Calculated properties

## the gas-phase ion-pair formation e⁻ + AsH2(SMe) → AsH2⁺ + SMe⁻ + e⁻
PBE0-D3(BJ)//ωB97X-D3(BJ) results
remark: not checked against measurements
thermochemical threshold energy at 0 K: 10.24 eV

## α′-InAg3 (Pm-3m, cubic), monocrystalline with (110) top facet, current flow in the plane of that facet and normal to [001], zero surface specularity
r2SCAN + a Boltzmann size-effect model results
remark: not checked against measurements; its bulk resistivity comes from a calculation that missed its lab check
thin-film resistivity at 295 K (5 nm thick): 16.8 μΩ cm
thin-film resistivity at 295 K (10 nm thick): 11.3 μΩ cm
thin-film resistivity at 295 K (20 nm thick): 8.40 μΩ cm

## InGaZnO4 with an amorphous structure, In atom (bonded to 6 O; 3.42 Å from the defect) at an O vacancy holding two H (charge 0; as two H on metals; the missing O was bonded to 2 In and 1 Zn; nearest metals In at 2.0 Å, In at 2.4 Å, Zn at 3.2 Å, Ga at 3.3 Å and Ga at 3.6 Å)
r²SCAN results
remark: not checked against measurements; a learned potential made the glass; with the core hole its sign may differ
initial-state In 1s binding-energy shift (relative to its element's mean in the defect-free film): -0.48 eV
initial-state In 1s binding-energy shift (relative to the same atom without the defect): -0.40 eV

## isolated neutral Ca–Ti diatomic system, lowest-energy state found, with respect to the isolated atoms
scalar-relativistic CCSD(T) results
remark: not checked against measurements
interaction energy (0.6 Å apart): 538.1 eV
interaction energy (0.7 Å apart): 320.5 eV
interaction energy (0.8 Å apart): 191.7 eV
interaction energy (0.9 Å apart): 121.7 eV
interaction energy (1 Å apart): 81.81 eV
interaction energy (1.1 Å apart): 54.67 eV

## wurtzite AlN with Zn on 16.7% of the cation sites and Zr on 16.7% of the cation sites, (0001) film at 0% biaxial strain, one quasi-random Al32Zn8Zr8N48 cell
r2SCAN+rVV10 results
effective coordination number of Al: 3.9
mean bond length of Al: 1.899 Å
effective coordination number of Zn: 3.9
mean bond length of Zn: 2.037 Å
effective coordination number of Zr: 4.0
mean bond length of Zr: 2.064 Å

## gaseous NbF5(py), py: pyridine
PBE0-D3(BJ) results
shortest Nb-F distance (centre to ligand): 1.845 Å
longest Nb-F distance (centre to ligand): 1.872 Å
Nb-N distance (centre to ligand): 2.320 Å
intrinsic atomic orbital charge on the central Nb: 2.15 e
Bader charge on the central Nb: 3.13 e

## first transition state in the aqueous cleavage of the Si-N bond of Si(NHSiH3)2F-NHSiH3 (a cluster model of silicon nitride) by water (helped by F⁻), 3 further explicit waters, etchant at 1 mol/L, associative path; at this point: Si-O forms and H transfer
B3LYP-D4/C-PCM results
Si-N distance (bond to the leaving group): 1.713 Å
magnitude of the imaginary frequency: 52 cm-1
Si-O distance (forming bond): 2.617 Å
angle between the forming bond and the bond to the leaving group: 82 degrees

## gas-phase dissociative ionization e⁻ + CF2=CFCH=CH2 → CH2CHCFCF⁺ (rearranged) + F + 2 e⁻, parent molecule: 1,1,2-trifluoro-1,3-butadiene
ωB97M-V//ωB97X-D3(BJ) results
thermochemical threshold energy at 0 K: 12.35 eV

## HfI2 adsorbed on HfN(100) exposing both Hf and N atoms
rev-vdW-DF2 results
remark: this method missed its lab check
formation energy (against Hf(s), HI(g) and H2(g)): -4.14 eV

## Si(111) with one H bonded to every outermost Si atom, etch step (*Si)GeH3 + HCl(g) → *SiH + GeH3Cl(g) (HCl breaking the last Ge-Si back bond), simulation cell with a 1.15 nm² cross-section parallel to the surface
transition-state theory on ωB97M-V//r2SCAN+rVV10 results
remark: r2SCAN+rVV10 missed its lab check on barriers
log10 of the rate of crossing the barrier in s⁻¹ (from the gas at 1 Torr, per free site, 25 °C): -24.7
log10 of the rate of crossing the barrier in s⁻¹ (from the gas at 1 Torr, per free site, 250 °C): -13.1
log10 of the rate of crossing the barrier in s⁻¹ (from the gas at 1 Torr, per free site, 600 °C): -6.7
log10 of the rate constant of crossing the barrier in s⁻¹ (from the adsorbed state, 25 °C): -17.9

## N2 adsorbed on bare TiSi2(001), Strukturbericht type C54, molecularly adsorbed at 0.64 per nm²
r2SCAN+rVV10 results
remark: the thin slab distorts; the surface is metastable, as it has a lower form; a bond of the surface opens
shortest bond from adsorbate N to surface Ti: 2.04 Å
shortest bond from adsorbate N to surface Si: 1.76 Å
largest change in N-N bond length on adsorption: 0.320 Å

## Sr-Sn co-doped h-BN-like GaN (8.33% Sr, 8.33% Sn of cation sites), constrained to be planar, zero pressure, one Ga40Sr4Sn4N48 SQS
HSE06 on r2SCAN+rVV10 geometries results
remark: not checked against measurements
highest filled level relative to the wurtzite phase's (aligned at the anions): 0.17 eV
lowest empty level relative to the wurtzite phase's (aligned at the anions): -0.05 eV

## zirconium nitride (ZrN) (Fm-3m, cubic), random vacancies on the N sublattice, c = 2.9/100 per lattice site, or 6% relative to N sites only
GGA-PBEsol results
shortest distance from N to the nearest N: 3.19 Å
shortest distance from N to the nearest Zr: 2.20 Å
shortest distance from Zr to the nearest Zr: 3.12 Å

## gas-phase ion-pair formation e⁻ + Ta(NEt)F3 → TaF3⁻ + NEt⁺ (rearranged) + e⁻
B2GP-PLYP-D3(BJ)//ωB97X-D3(BJ) results
remark: not checked against measurements
thermochemical threshold energy at 0 K: 12.20 eV

## an isolated pair of neutral N and Hf atoms, lowest electronic state found, relative to the separate atoms
scalar-relativistic CCSD(T) results
remark: not checked against measurements
interaction energy (0.2 Å apart): 8004.4 eV
interaction energy (0.25 Å apart): 4869.7 eV
interaction energy (0.3 Å apart): 3167.2 eV
interaction energy (0.35 Å apart): 2127.5 eV
interaction energy (0.4 Å apart): 1464.1 eV
interaction energy (0.45 Å apart): 1035.1 eV

## θ-tantalum nitride (P-6m2, hexagonal), Ge atom occupying a Ta lattice site (Ge_{Ta})
RPBE results
remark: not checked against measurements
relaxation volume: 1.5 Å³
slope of the formation energy with tensile biaxial strain in the (001) plane: 22 meV/%
slope of the formation energy with tensile strain under uniaxial stress along [100]: 8 meV/%

## (CH3)3CN-precovered Mo(110) (1.7 (CH3)3CN per nm²) with adsorbed SiH3SiH2, 1.75 nm² of surface per periodic cell
RPBE//rev-vdW-DF2 results
remark: the same calculation in rev-vdW-DF2 missed its lab check on clean surfaces; the clean surface's cell may differ in width
change in adsorption energy from the clean surface (positive if weaker): 0.01 eV

## 4H-polytype SiC, (000-1) surface with bilayer steps, remaining dangling bonds terminated by H, reaction SiH4(g) → SiH3* + H* (dissociative adsorption) at two neighbouring atoms of a step's edge (bare Si and bare Si), cell cross-section 2.62 nm² parallel to the surface
RPBE//r2SCAN+rVV10 results
remark: r2SCAN+rVV10 missed its lab check on barriers; a barrierless path may exist; a spin crossing wasn't calculated; a structure isn't fully relaxed; its electronic state is in doubt
activation barrier (from the adsorbed state): 0.10 eV
transition-state energy (relative to the separated reactants): 0.18 eV
overall barrier (largest rise from any state to a later one): 0.18 eV

## gas-phase ligand exchange between SiHCl3 and TiCl4 to form SiCl4 and TiHCl3
PBE0-D3(BJ)//ωB97X-D3(BJ) results
remark: not checked against measurements
reaction enthalpy at 298 K: 87.5 kJ/mol

## zirconium trialuminide (Al3Zr) (I4/mmm, tetragonal), antisite mixing between the sublattices, Al3Zr-type structure, Bragg-Williams order parameter 0.49, 1 for perfect order and 0 for a random alloy
GGA-PBEsol results
remark: a cell changed shape, which a film might not allow
shortest distance from Zr to the nearest Zr: 2.84 Å
shortest distance from Zr to the nearest Al: 2.68 Å
shortest distance from Al to the nearest Al: 2.58 Å

## hydroxylated m-ZrO2(-111) with 4.5 bridging OH/nm², tricarbonyl(1,3-cyclohexadiene)ruthenium adsorbed, cell footprint 1.33 nm²
rev-vdW-DF2//r2SCAN+rVV10 results
remark: not checked against measurements
molecular adsorption energy (negative if bound): -0.66 eV

## copper (Cu) (Fm-3m, cubic), foreign Ag atom on the (100) crystal face, Ag line density of one atom per 7.6 Å of ledge, unreconstructed vicinal (9 -1 1) face with ledges along [011] and terraces 11.4 Å across
GGA-PBEsol results
remark: not checked against measurements; the binding is too near zero to tell its sign
binding energy to the step (from its best terrace site to its best step site, positive if it gathers at steps): 0.04 eV
change in the step energy per length (on moving the Ag from the terrace to the step): -5 meV/Å
log10 of the ratio of its best step site's occupancy to its best terrace site's (dilute Boltzmann estimate at 25 °C): 0.6
log10 of the ratio of its best step site's occupancy to its best terrace site's (dilute Boltzmann estimate at 200 °C): 0.4
log10 of the ratio of its best step site's occupancy to its best terrace site's (dilute Boltzmann estimate at 400 °C): 0.3

## aqueous-phase H⁺ dissociation step from HCO3⁻ to CO3²⁻, ligand, in any protonation state: carbonate
ωB97M-V/SMD//B3LYP-D4 with 12 explicit outer waters plus a DLPNO-CCSD(T) correction found without them results
remark: the method's mean absolute error on like measurements is 1.0 log units
pKa at 25 °C: 12.0

## the CsCl-type NiAl(110) / 3 atomic planes of Ta-terminated rock-salt TaN(111) / CsCl-type NiAl(110) junction, listed from the bottom up, matched at 8:11:8 surface cells, strained by up to 2.4%, each crystal's close-packed rows turned from the last one's by 8° then 8°
RPBE results
remark: the same calculation in r2SCAN missed its lab check; an idealized interface
work of adhesion (between the TaN and the upper NiAl): 3.40 J/m²